Task: estimate the r2SCAN result for an O atom (bonded to 3 In and 1 Ga at 1.90 to 2.32 Å) in amorphous In-Ga oxide (In:Ga = 2:1) (defect-free, quenched sample 7) (remark: such values missed their lab check; a learned potential made the glass).
Answer: quadrupole coupling C_Q of ¹⁷O -2.78 MHz and field-gradient asymmetry η 0.84

Q: What does harmonic transition-state theory on r2SCAN+rVV10//rev-vdW-DF2 give for the reaction Ti(CH3)2Cp2* → Ti(CH3)Cp2* + CH3* on N/Ti-terminated TiN(100) (remark: the same calculation in rev-vdW-DF2 missed its lab check on barriers; the barrier may be too low, as DFT didn't follow the whole path)?
A: The log10 of the forward rate constant in s⁻¹ (200 °C) is 11.1, the log10 of the forward rate constant in s⁻¹ (300 °C) is 11.4, the log10 of the forward rate constant in s⁻¹ (400 °C) is 11.6, the log10 of the backward rate constant in s⁻¹ (300 °C, per site at unit coverages) is 5.0 and the log10 of the reaction probability per collision from the gas (300 °C) is 0.0.

Task: estimate the LAK on r2SCAN geometries result for a Ga atom (bonded to 4 O; 3.36 Å from the defect) at interstitial H (charge -1; as a hydroxyl; nearest metals Zn at 2.3 Å, Zn at 2.3 Å, Zn at 2.6 Å, Zn at 2.7 Å and In at 2.8 Å) in In-Ga-Zn oxide (amorphous, 1:3:6 metal atomic ratio) (remark: such values missed their lab check; a learned potential made the glass; metals trap two of the electrons, and in HSE06 such forms are almost never as stable as charge +1).
Answer: quadrupole coupling C_Q of ⁷¹Ga -19.0 MHz

Task: estimate the RPBE//r2SCAN+rVV10 result for the etch step CF4(g) → CF3 (on 3 Ta) + F (on 3 Ta) (CF4 breaking its C-F bond) on bare θ-TaN(0001), ending in Ta (0.89 nm² cell) (remark: not checked against measurements; its electronic state is in doubt; the surface is metastable, as it has a lower form).
Answer: adsorption energy before reaction (negative if bound) 0.12 eV and reaction energy (from the separated reactants to the product) -1.75 eV

Q: What does PBEsol ΔSCF on HSE06+D3(BJ) geometries give for an O atom (bonded to 3 Hf at 2.03 to 2.19 Å; 4.4 Å from the defect's centre; 6.6 Å into the amorphous HfO2 from the interface) at an O vacancy (charge +2; 5.1 Å into the amorphous HfO2 from the interface) in a stack of amorphous HfO2 on monolayer MoS2 (remark: atoms' shifts narrowly missed their lab check; one small model of the interface; includes a wider rearrangement of the stack)?
A: The core-level O 1s binding-energy shift (relative to the same atom without the defect) is 0.84 eV, the initial-state part of the O 1s shift (relative to the same atom without the defect) is 0.81 eV and the final-state (screening) part of the O 1s shift (relative to the same atom without the defect) is 0.03 eV.

Q: What does HISS give for an Ag-for-Zn substitution complexed with a vacancy on the Zn sublattice in wurtzite zinc monoxide (spin-polarized, total moment 1 μB at charge state 0 and 0 μB at charge state -1) (remark: a lower electronic state was found; from an extrapolated curve; such barriers missed their lab check, and real ones can be far lower)?
A: The classical capture barrier from the configuration-coordinate curves (hole capture at charge -1) is 0.03 eV.

Task: estimate the r2SCAN result for an extra H atom in amorphous Ti42C17N41 (in one cell, at the highest saddle of the easiest endless path, with nearby atoms C 1.43, C 1.52, Ti 1.87, Ti 1.95 Å away, without zero-point energy) (remark: not checked against measurements; for H in metallic glasses such barriers are mostly above the measured ones; a learned potential made the glass).
Answer: activation energy of permeation (per atom, from H2 gas) 1.24 eV and activation energy of diffusion 1.78 eV

Task: estimate the r2SCAN+rVV10 result for the polar Pca2₁ phase of Hf0.75Zr0.25O2 with 3.12 cat.% Si (σ = 0, Hf23Zr8SiO64 SQS (one configuration), monodomain, direction 1 = longest axis, direction 3 = +P defined from the fluorite structure) (remark: not checked against measurements).
Answer: piezoelectric constant d33 -2.4 pm/V, piezoelectric constant d31 -4.6 pm/V, piezoelectric constant d32 -1.8 pm/V, piezoelectric constant d15 -5.0 pm/V, piezoelectric constant d24 13.7 pm/V and piezoelectric constant d33,f of a clamped film (along c) -4.03 pm/V

Q: What does r2SCAN on HSE06 geometries give for a Nb-for-Hf substitution complexed with a Si-for-Hf substitution in monoclinic hafnium(IV) oxide (P21/c, no. 14) (charge 0, spin 1/2, about C1 symmetry, nucleus: O with 1 Nb at 2.01 Å and 2 Hf at 2.15 to 2.18 Å, 2.01 Å from the atom with the most spin) (remark: in a test radical the isotropic part was over 25% off the all-electron value)?
A: The isotropic ¹⁷O hyperfine coupling a is 1.07 MHz and the axial ¹⁷O hyperfine coupling b (A∥ = a + 2b) is -3.10 MHz.

Task: estimate the PBEsol (partly with r2SCAN force constants) + T-matrix and Boltzmann transport result for interstitial Mn in zinc blende carborundum (RTA at 300 K, q = +2, S = 5/2, n_def = 1×10²⁰ cm⁻³, without phonon–carrier scattering) (remark: the same calculation in r2SCAN missed its lab check on dopants that give free carriers; the defect's scattering is probably a little low; leaves out scattering by the defect's spin or reorientation; may not be converged in the phonon mesh).
Answer: phonon frequency (below which 50% of the heat is carried) 2.6 THz and phonon mean free path (below which 50% of the heat is carried) 1100 nm

Q: What does r2SCAN give for grain boundary diffusion of P along the Σ3(112)[1-10] symmetric tilt boundary of fcc Ir (remark: this method missed its lab check)?
A: The migration barrier of the pair of substitutional P and a vacancy on Ir sites (along [1-10]) is 1.44 eV, the migration barrier of the pair of substitutional P and a vacancy on Ir sites (along [11-1]) is 1.66 eV, the migration barrier of the P interstitial or interstitialcy (along [1-10]) is 1.16 eV and the migration barrier of the P interstitial or interstitialcy (along [11-1]) is 3.44 eV.

Q: What does r2SCAN give for the 90 O atoms in In-Ga-Zn oxide (amorphous, 2:1:3 metal atomic ratio) (defect-free, melt-quenched sample 7) (remark: such values missed their lab check; a learned potential made the glass)?
A: The mean size of the quadrupole coupling C_Q of ¹⁷O (over all) is 3.20 MHz, the mean size of the quadrupole coupling C_Q of ¹⁷O (over the 34 bonded to 3 metals) is 4.52 MHz and the mean size of the quadrupole coupling C_Q of ¹⁷O (over the 54 bonded to 4 metals) is 2.46 MHz.

Task: estimate the r2SCAN+rVV10 result for a short-circuited RuO2(100)/Hf0.5Zr0.5O2(001)/RuO2(100) capacitor with a polar Pca2_1 film and O-terminated electrodes (6 cation planes thick, ordered alloy, rutile RuO2 strained to fit the film, abrupt single-domain model, polarization counted from cubic fluorite, polarity named as it started, planes counted from the interface that the polarization points away from) (remark: not checked against measurements; the film distorted out of its phase).
Answer: mean cation Bader charge in cation plane 1 2.64 e, mean cation Bader charge in cation plane 2 2.67 e, mean cation Bader charge in cation plane 3 2.67 e, mean cation Bader charge in cation plane 4 2.66 e, mean cation Bader charge in cation plane 5 2.67 e and mean cation Bader charge in cation plane 6 2.64 e

Q: What does HSEsol give for a Ca-for-Y substitution complexed with a Hf-for-Y substitution in cubic yttrium sesquioxide (ground-state configuration in each charge state) (remark: not checked against measurements)?
A: The relaxation volume (charge +1, Fermi level at the valence band top) is -4.6 Å³ and the relaxation volume (charge +1, Fermi level at the conduction band bottom) is -0.3 Å³.

Task: estimate the r2SCAN result for an O atom (bonded to 3 In and 1 Zn; 3.00 Å from the defect) at an O vacancy holding one H (charge -1; as H on metal; the missing O was bonded to 1 In and 3 Zn; nearest metals Zn at 1.9 Å, Zn at 2.0 Å, Zn at 2.1 Å, In at 2.2 Å and Zn at 3.1 Å) in a-InZnO (In:Zn = 1:3) (remark: such values missed their lab check; a learned potential made the glass; it may ionize in a larger cell; metals trap two of the electrons, and in HSE06 such forms are almost never as stable as charge +1).
Answer: quadrupole coupling C_Q of ¹⁷O -0.92 MHz and field-gradient asymmetry η 0.82

Q: What does PBEsol on r2SCAN geometries give for Re substituting for W in amorphous W2C (site average) (remark: not checked against measurements; a learned potential made the glass; sites were chosen for an easy hop of the host's atom)?
A: The binding energy to a neighbouring W vacancy (positive if they attract) is -0.12 eV, the barrier to hop into a neighbouring W vacancy is 0.86 eV and the activation energy of the vacancy hop relative to W's own (barrier difference less binding) is 0.20 eV.

Task: estimate the optB88-vdW//rev-vdW-DF2 result for SiH2Cl2 on Ni/Si-terminated NiSi(111) with 1.9 Me-amd nm⁻² preadsorbed (1.54 nm² cell, Me-amd: N,N'-dimethylacetamidinate) (remark: the same calculation in rev-vdW-DF2 missed its lab check on clean surfaces; an adsorbed state may be short-lived; the search may have missed a lower arrangement of the layer).
Answer: adsorption energy (negative if bound) -0.72 eV

Q: What does HSE06//r2SCAN+rVV10 give for hydroxylated tetragonal SrTiO3(001) (SrO termination, reconstructed) with Sr-Sr bridging OH and lattice OH, after adsorbing 0.8 HF per nm² (1.21 nm² supercell) (remark: a rebuilt layer, which a real surface needn't reach)?
A: The highest occupied level of the slab's upper half (relative to vacuum) is -5.72 eV and the lowest unoccupied level of the slab's upper half (relative to vacuum) is -1.96 eV.

Task: estimate the r2SCAN+rVV10 result for a bilayer of H-MoSTe (S-Mo-Te from the bottom) on H-MoSTe (Te-Mo-S from the bottom) sliding from AbA BcB to AbA CaC stacking (registry given bottom first, anions in caps) (remark: this method missed its lab check).
Answer: width of a shear domain wall (Frenkel-Kontorova model) 3.77 nm

Task: estimate the r2SCAN+rVV10 result for a surface Ga atom (bonded to 3 O, and to F of the adsorbate; 0.1 Å below the adsorbate-free surface's top heavy atom) beside reacted SiF4 (split into F3Si (on Ga and O) and F (on Ga)) on clean β-Ga2O3(010) surface (adsorbate coverage of 0.73 per nm²) (remark: the surface is metastable, as it has a lower form; other products may be lower).
Answer: shortest bond length Ga-O 1.76 Å, longest bond length Ga-O 1.87 Å and bond length Ga-F (to the adsorbate) 1.94 Å

Q: What does optB88-vdW//rev-vdW-DF2 give for AlHCl2 adsorbed on Al-terminated NiAl(100) (remark: the same calculation in rev-vdW-DF2 missed its lab check)?
A: The adsorption energy (negative if bound) is -2.64 eV and the formation energy (against Al(s), HCl(g) and H2(g)) is -4.55 eV.

Q: What does rev-vdW-DF2 give for an ordered monolayer of the phosphonic acid C4H11O3P (R-PO(OH)2 → RPO3H* + H*, R = butyl, H* on a surface anion) on bare (100)-oriented MgO surface (3.79 molecules/nm², 1 per cell) (remark: this kind of calculation missed its lab check)?
A: The monolayer thickness (from the uncoated surface's top atom to the molecules', not counting H) is 6.2 Å.

Task: estimate the LAK on r2SCAN geometries result for a Ga atom (bonded to 6 O; 3.34 Å from the defect) at an O vacancy holding one H (charge +1; as H on metal; the missing O was bonded to 4 In; nearest metals In at 2.2 Å, In at 2.4 Å, In at 2.6 Å, In at 2.7 Å and Ga at 2.9 Å) in amorphous In-Ga oxide (In:Ga = 3:1) (remark: such values missed their lab check; a learned potential made the glass).
Answer: quadrupole coupling C_Q of ⁷¹Ga 19.1 MHz

Q: What does ωB97M-V/SMD//B3LYP-D4 give for Ga-P bond breaking by H3PO4(aq) in GaP modeled as a Ga(OH)2(H2O)-PH2 cluster (microsolvated by 2 extra waters, 1 mol/L etchant, metal binds the entering ligand first) (remark: this method missed its lab check; in ωB97M-V/SMD it lies below a neighboring minimum, so is no barrier from that side; includes the metal's uptake of water; the metal may hold too few waters)?
A: The Gibbs energy of the third transition state relative to the separated reactants (Ga-P breaks, 25 °C) is -24.8 kJ/mol.

Q: What does rev-vdW-DF2 give for the reaction SiH2Cl2* → SiH2Cl* + Cl* on Si-terminated IrSi(011) (axes b < a < c) precovered with 4.4 PF3 per nm² (supercell area of 1.57 nm²) (remark: this method missed its lab check on clean surfaces' barriers)?
A: The activation barrier from the adsorbed reactant is 0.92 eV, the reverse activation barrier from the separately adsorbed products is 1.53 eV and the energy of the transition state relative to the gas-phase reactant is 0.61 eV.

Q: What does HSE06 + transition-state theory with r2SCAN prefactors give for O-site vacancy in 1:1 In:Ga amorphous oxide (cation atomic ratio) (site average) (remark: a learned potential made the glass; not checked against measurements)?
A: The log10 of the lowest-barrier hop's rate per second (charge +2, the vacancy moves, at 100 °C) is 3.5.

Task: estimate the r2SCAN ΔSCF result for an O atom (of a hydroxyl; neighbours Zn at 1.96 Å (which has 4 O), Zn at 2.18 Å (5 O), In at 2.28 Å (6 O); H at 1.000 Å; 1.0 Å from the defect) at interstitial H (charge -1; as a hydroxyl; nearest metals Zn at 2.5 Å, Zn at 2.7 Å, In at 2.8 Å, Zn at 2.8 Å and In at 3.1 Å) in amorphous In-Zn oxide (In:Zn = 1:2) (remark: a learned potential made the glass; it may ionize in a larger cell; metals trap two of the electrons, and in HSE06 such forms are almost never as stable as charge +1; includes a lasting rearrangement of the glass; without the cell's charged background, about 0.2 eV higher per unit of positive charge).
Answer: core-level O 1s binding-energy shift (relative to its element's mean in the defect-free film) 1.23 eV

Q: What does DD-r2SCAN give for a S-for-O substitution complexed with a S-for-O substitution in low quartz (silicon(IV) oxide) (ground-state configuration in each charge state) (remark: the supercell may bias an open shell's anisotropy; not checked against measurements)?
A: The slope of the formation energy with tensile biaxial strain in the (001) plane (charge +1, Fermi level at the valence band top) is -128 meV/%, the slope of the formation energy with tensile strain under uniaxial stress along [100] (charge +1, Fermi level at the valence band top, minimum over orientations) is -57 meV/% and the slope of the formation energy with tensile strain under uniaxial stress along [100] (charge +1, Fermi level at the valence band top, maximum over orientations) is -50 meV/%.

Q: What does PBEsol on HSE06 geometries give for La on Al's site next to interstitial O in alpha-Al2O3 (R-3c) (charge -1, spin 1/2, about C1 symmetry, nucleus: La with 10 O at 2.16 to 2.97 Å, part of the defect, 2.44 Å from the atom with the most spin) (remark: this charge is never the stable one)?
A: The net spin on the atom (in its Voronoi cell) is 0.007 electrons.

Q: What does r2SCAN give for an H atom (neighbours Ga at 1.54 Å (which has 3 O); nearest O at 2.66 and 2.69 Å; H at 2.20 Å) at an O vacancy holding two H (charge 0; as two H on metals; the missing O was bonded to 2 Ga and 1 Zn; nearest metals Ga at 1.8 Å, Ga at 2.1 Å, Zn at 2.1 Å, Ga at 3.5 Å and Zn at 3.7 Å) in a-GaZnO (Ga:Zn = 1:1) (remark: such values missed their lab check, which had only other elements; a learned potential made the glass)?
A: The quadrupole coupling C_Q of ²H is 0.078 MHz and the field-gradient asymmetry η is 0.06.

Task: estimate the transition-state theory on rev-vdW-DF2//r2SCAN+rVV10 result for the etch step CF4(g) → CF3 (near the surface, with no covalent bond to it) + F (on 1 Ga) (CF4 breaking its C-F bond) on GaP(110) at zero adsorbate coverage (1.25 nm² supercell) (remark: not checked against measurements; a spin crossing wasn't calculated).
Answer: log10 of the rate of crossing the barrier in s⁻¹ (from the gas at 1 Torr, per free site, 25 °C) -26.1, log10 of the rate of crossing the barrier in s⁻¹ (from the gas at 1 Torr, per free site, 250 °C) -13.1, log10 of the rate of crossing the barrier in s⁻¹ (from the gas at 1 Torr, per free site, 600 °C) -6.0, log10 of the rate constant of crossing the barrier in s⁻¹ (from the adsorbed state, 25 °C) -18.2 and log10 of the rate constant of crossing the barrier in s⁻¹ (from the adsorbed state, 250 °C) -4.6

Q: What does BEEF-vdW on rev-vdW-DF2 geometries give for an ordered monolayer of the thiol C11H25NS (R-SH → RS* + ½ H2, R = 11-aminoundecyl) on bare (111)-oriented rhodium surface (4.02 molecules/nm², 1 per cell) (remark: not checked against measurements)?
A: The reaction energy per molecule (from the uncoated surface and the gas, negative if favourable) is -2.29 eV and the work function of the uncoated surface is 5.36 eV.